Simulation summary

Compound	Symmetry	Functional	σ_abs/V for a small spherical nanoparticle in water at λ = 400–700 nm [μm²/μm³]	σ_abs/V for a small spherical nanoparticle in water at λ = 700–1350 nm [μm²/μm³]
BaNiAl4	Cmcm	DFT (r2SCAN)	15	4.6
Sr4As2N	I4/mmm	r2SCAN+rVV10	3.1	14
Y4Ag2In5	P2/m	DFT (r2SCAN)	18	6.7
Ag2GaTeSe4	P1	r2SCAN+rVV10	10	5.4
SrGaZr2N4	Cmcm	DFT (r2SCAN)	6.1	12
Ba3LaTe4	Cmmm	r2SCAN+rVV10	2.3	8.4
Zr2Ni2Pd2InAl	P-4m2	DFT (r2SCAN)	15	8.9
Mg4RhIrGe2	P-6m2	DFT (r2SCAN)	20	4.5